Computed values

Crystal  Symmetry  Case  Theory  Remark  Result
solid CrF3  R-3c  etch reaction CrF3(s) + 2 HCl(g) → CrFCl2(g) + 2 HF(g)  r2SCAN+rVV10  -  ΔE_overall per atom removed 3.52 eV
amorphous In-Ga-O with In:Ga = 1:2  -  Ga atom (bonded to 4 O; 2.70 Å from the defect) at interstitial H (charge +1; as a hydroxyl; nearest metals Ga at 2.5 Å, In at 2.6 Å, Ga at 2.7 Å, Ga at 2.8 Å and In at 3.2 Å)  LAK on r2SCAN geometries  such values missed their lab check; a learned potential made the glass  C_Q (e²qQ/h) of ⁷¹Ga 12.7 MHz
fluorinated m-HfO2(001) with 7.6 bridging F/nm²  -  N atom (bonded to 2 C and Si, and to Hf of the surface) of intact adsorbed SiMe2(NMe2)2, adsorption density 0.95 nm⁻²  r2SCAN on r2SCAN+rVV10 geometries  one of several forms of this termination; the surface is metastable, as it has a lower form  ground-state QTAIM charge of N -1.44 e; final-state partial charge on N from Bader analysis, including the charge of the core hole -1.29 e; increase in the adsorbate's Bader electron population with the core hole (an overestimate of the charge transfer) 0.16
α-quartz GeO2  P3_121, No. 152  substitutional Ti on the Ge site (Ti_{Ge}), charge +1, spin 1/2, about C1 symmetry, nucleus: Ti with 4 O at 1.76 to 1.99 Å, part of the defect, 1.99 Å from the atom with the most spin  PBEsol on HSE06 geometries  a lower, rearranged state exists  spin density integrated over the atom's Voronoi cell -0.032 electrons
the reaction Ru(C2H5)Cp(CO)2* → Ru(cyclo[CCHCHCHCH])(C2H5)(CO)2* + H* on Ru(10-15) precovered with 8.9 CO per nm²  -  1.69 nm² cell  r2SCAN+rVV10//rev-vdW-DF2  the same calculation in rev-vdW-DF2 missed its lab check on clean surfaces' barriers; the barrier may be far too high, as the path may not begin at the reactant's lowest pose; it binds differently on the clean surface  TS energy shift, covered minus clean surface, gas-referenced 1.66 eV
Re  P6_3/mmc, No. 194  brittle cleavage parallel to the (10-10) crystallographic plane  r²SCAN  this method missed its lab check; in r2SCAN the structure is unstable, or nearly so, even before it's strained; leaves out plastic flow and lattice trapping  minimum Griffith mode-I fracture toughness over crack-front directions 1.77 MPa m^0.5; ideally brittle (Griffith) mode I toughness, maximised over crack front orientation 1.81 MPa m^0.5
clean (110) facet of GaAs  -  etch step *GaCl + HCl(g) → *GaCl-Cl + H (on 1 As), where Cl is shared with Ga (HCl splitting its H-Cl bond; once the site has reacted with 1 HCl), cell area 1.35 nm²  RPBE//r2SCAN+rVV10  not checked against measurements; a barrierless path may exist; a higher saddle may lie on the way; a lower path may exist; the molecule first splits at other atoms; the saddle covers only a later part of the step  kinetic barrier from the starting point of the reaction pathway 0.78 eV; saddle-point energy relative to the separated-reactant asymptote 0.17 eV
Cl_O defect in a-In-Ga-Zn-O with a cation ratio of In:Ga:Zn = 1:1:2  -  site: O, original bond lengths: O–Zn 1.97 and 2.07 Å, O–In 2.13 and 2.29 Å  HSE06 (relaxed in HSE06)  a learned potential made the glass; not checked against measurements; one site in one model  Fermi level, counted upwards from the conduction band minimum, at which the ion takes two electrons and parts into a neutral O vacancy and a distant ion (charge +1) 0.53 eV
TaN  Fm-3m, No. 225  unsupported 1.76-nm-thick nanosheet with (100) faces, made, at 300 K, for charge transport in the [011] direction in a slab of 8 atomic planes  PBEsol + non-self-consistent spin-orbit coupling on rescaled r2SCAN geometries  not checked against measurements  ballistic electrical conductance per unit transverse length 26.5 G₀/nm; area-specific ballistic conductance G_bal/A 1.17 ×10¹⁵ S/m²; ballistic conductance per unit area relative to bulk 0.745; conductivity ratio σ/σ_bulk assuming equal, constant relaxation times 0.609
Ta2N  P-31m  Be migration by the vacancy mechanism, on Ta's site, paired with a vacancy of Ta  PBEsol on r2SCAN geometries  not checked against measurements  vacancy–solute binding energy, positive for attraction 0.28 eV
adsorbed AlH2F on Al/Ru-terminated RuAl(110)  -  -  detailed balance with unit sticking on rev-vdW-DF2  this method missed its lab check on binding energies  base-10 logarithm of the desorption rate constant in s⁻¹ at 200 °C -23.3; base-10 logarithm of the desorption rate constant in s⁻¹ at 300 °C -16.4; base-10 logarithm of the desorption rate constant in s⁻¹ at 400 °C -11.7
orthorhombic PbZrO3  -  substitutional Li on the Pb site (Li_{Pb}), Wyckoff site 4g, coordinated by 4 O atoms, average bond length 2.50 Å  DD-RSH-CAM  this method missed its lab check  (3+/-) defect level above the top of the valence band 0.80 eV; (3+/-) defect level below the bottom of the conduction band 3.63 eV
I-covered Al(100) at a coverage of 3.1 I atoms/nm², starting from the clean surface  -  1.27 nm² supercell  r2SCAN+rVV10  a rebuilt layer, which a real surface needn't reach; from a provisional projection  average I–Al ICOHP of added I bonded to 2 Al -3.38 eV; mean I-Al bond order (ICOBI) for added I bonded to 2 Al 0.57
the reaction Ir(C2H4)2(acac)(g) + 1.528 B2H6(g) → Ir(s) + 1/2 Hacac(g) + 11/6 CH3CHCH2(g) + CO(g) + 55/18 BH3(g)  -  Hacac: acetylacetone (enol), acac: acetylacetonate  ωB97M-V with measured sublimation enthalpies  this method missed its lab check  enthalpy change of the reaction at 298 K 2.27 eV
Zr  P63/mmc  interstitial Be  r²SCAN  not checked against measurements  solution energy of Be relative to bulk Be 1.40 eV
amorphous In-Ga-O with In:Ga = 2:1  -  In atom (with a share of the trapped electrons; neighbours O at 2.11, 2.12 and 2.15 Å; nearest metal In at 2.75 Å; 1.8 Å from the defect) at an O vacancy (charge 0; the missing O was bonded to 4 In; nearest metals In at 1.8 Å, In at 2.1 Å, In at 2.3 Å, In at 2.7 Å and Ga at 3.7 Å)  r2SCAN ΔSCF  not checked against measurements; a learned potential made the glass  indium 3d core-level binding energy minus its mean value in the film without defects 0.00 eV
gas-phase dissociative ionization e⁻ + Al(OH)(Me-amd)2 → Al(Me-amd)2⁺ + OH + 2 e⁻  -  Me-amd: N,N'-dimethylacetamidinato  r2SCAN-D4//ωB97X-D3(BJ)  not checked against measurements  thermodynamic energy threshold E_thr at 0 K 9.19 eV
Si-doped cubic BN (F-43m) with 3.12% of the B sites substituted (2.7×10²¹ cm⁻³)  -  neutral dopants in a periodic supercell, undoped r2SCAN lattice parameters, without SOC  HSE06 on r2SCAN geometries  this method missed its lab check  rigid-band conductivity effective mass of the pure host at the same free-electron density 0.431 m_0; rigid-band unscreened plasma energy of the pristine host at equal electron density 2.92 eV
hydrogenated a-C containing 36 atom % H (C96H54 supercell)  -  reaction C=C + NH3 → C(NH2)-CH of one molecule with one C=C bond, at one 1.34 Å bond picked as typical, with the attacked C bonded to 1 H and 2 C, and the double bond's other C to 3 C at angles of 117° and 126° to the bond, at the transition state  r2SCAN+rVV10  the glass is a bond-switching model  net atomic charge on the attacked C (Bader) 0.22 e; atoms-in-molecules charge of the double bond's other C -0.20 e; partial charge (Bader) on the molecule's N -1.11 e; QTAIM charge of the transferred H atom 0.44 e
α-cristobalite SiO2(101) with 4.9 Si-CH3 per nm²  -  band of the umbrella of CH3 bonded to Si (8 modes per cell), 1.6 nm² surface cell  GGA-PBEsol  not checked against measurements  surface-normal component of the infrared intensity per cell 170 km/mol
HfSiO4  I41/amd  Mn migration by the interstitial mechanism, path: the lowest for long-range travel along one line, charge +3  GGA-PBEsol  the supercell may bias an open shell's anisotropy; not checked against measurements  lowest eigenvalue of the saddle-point elastic dipole tensor relative to the orientation-averaged ground state (positive for lattice expansion) -2.8 eV; intermediate principal value of the saddle-point elastic dipole tensor relative to the orientation-averaged ground state (positive = expansive) 1.0 eV; max. principal value of the migration dipole tensor, transition state minus orientational average of the ground state (> 0 for expansion) 3.2 eV
alpha-Al2O3  R-3c, No. 167  substitutional C on the Al site paired with substitutional Mg on the Al site (C_{Al}–Mg_{Al}), charge +3, spin 3/2, about C1 symmetry, nucleus: Mg with 6 O at 1.94 to 2.11 Å, part of the defect, 3.57 Å from the atom with the most spin  DD-PBE0 on HSE06 geometries  the ground state is unsure; the isotropic part lacks core polarization  ²⁵Mg isotropic hyperfine coupling constant 0.02 MHz; b(²⁵Mg) = (A∥ − a)/2 -0.05 MHz
sixfold-coordinated site on the α-AlF3 (01-12) surface  -  reaction Al* + F* + Sn(acac)2(g) → Al(acac)* + SnF(acac)(g) at a top Al atom (originally bonded to 6 F), 1.92 nm² supercell  rev-vdW-DF2//r2SCAN+rVV10  not checked against measurements  ΔE of ligand uptake -1.31 eV
InGaZnO4  P2/m  Si on Ga's site next to interstitial F, with its cations ordered, net spin 1 μB at charge +1 and 0 μB at charge 0, in a metastable form at charge 0  HSE  the same atoms are lower as another defect  mass-weighted structural difference ΔQ = (Σ m_i ΔR_i²)^½ between charge states +1 and 0 7.55 amu^½ Å; largest atom displacement on changing charge state, +1/0 0.76 Å
Si monovacancy near the interface between SiO2 and Si(111)  -  in Si, 4.9 Å from interface 1, site coordinated by 4 Si, E_F at the Si VBM, chemical potential referenced to Si  HISS  one site in one model; the defect moves or rebonds away from this site; not checked against measurements  defect formation energy in charge state -2 6.84 eV
ZrN  Fm-3m, No. 225  He interstitial defect (He_{i}), ground-state configuration, He adjacent to 4 N and 4 Zr  r²SCAN  -  closest He-N contact 2.06 Å; closest He-Zr contact 2.10 Å; distance from He to the nearest ideal N lattice site 1.99 Å
MgZn7Se8  F-43m, No. 216  N interstitial defect (N_{i}), ordered phase of the alloy  r2SCAN with HSE06 band edges  a lower state may be missing; the host's gap may be too narrow  (+/0) defect level above the top of the valence band 0.65 eV; (+/0) defect level below the bottom of the conduction band 1.84 eV; (0/-) defect level above the top of the valence band 1.70 eV; (0/-) defect level below the bottom of the conduction band 0.79 eV
slab of Ge(100)-(2×1) with one OH and one H bonded to every dimer, OH lining one side of the row and H the other  -  etch step (*Ge)2(*GeH)Ge(OH) + HCl(g) → (*Ge)2GeCl(OH) + *GeH2 (HCl breaking the Ge-Ge dimer bond), reacting Ge with initial Ge–O 1.80 Å and Ge–Ge 2.44, 2.45, 2.51 Å, 2.51 Å bond cleaved, 1.28 nm² supercell  HSE06-D3(BJ)//r2SCAN+rVV10  not checked against measurements; a proton is already shared or passed in the adsorbed state  binding energy of the reactant to the surface (negative if bound) -0.75 eV
bare anatase TiO2(101)  -  reaction Ti(NMe2)3* → Ti(NMe2)2* + NMe2* (further dissociation; following Ti(NMe2)4 → Ti(NMe2)3* + NMe2*; the grafted Ti is bonded to three O of the surface), 1.16 nm² cell  r2SCAN+rVV10  -  dipole change Δp along the outward normal, adsorbed products vs. surface before the step 0.00 e Å
reaction Ni(EtCp)2(g) + SiH4(g) → NiSi(s) + EtCpH(g) + cyclo[C(CHCH3)CHCHCHCH](g) + 2 H2(g)  -  EtCpH: 1-ethylcyclopentadiene  ωB97M(2) with measured sublimation enthalpies and rev-vdW-DF2's formation energy of the solid  the same calculation in ωB97M-V missed its lab check  enthalpy change of the reaction at 298 K 0.14 eV
amorphous Ga-Zn-O with Ga:Zn = 1:5  -  O atom (bonded to 2 Ga and 2 Zn; 3.18 Å from the defect) at an O vacancy (charge +2; the missing O was bonded to 1 Ga and 2 Zn; nearest metals Zn at 1.8 Å, Zn at 1.8 Å, Ga at 2.9 Å, Zn at 3.1 Å and Zn at 3.5 Å)  r²SCAN  such values missed their lab check; a learned potential made the glass  ¹⁷O C_Q 1.11 MHz; asymmetry η_Q of the quadrupole coupling tensor 0.74
gaseous AlH(OEt)  -  name: ethoxohydridoaluminium  binary-encounter-Bethe (BEB) theory on G0W0 levels//ωB97X-D3(BJ)  not checked against measurements  electron energy E_max at peak ionization cross section 70 eV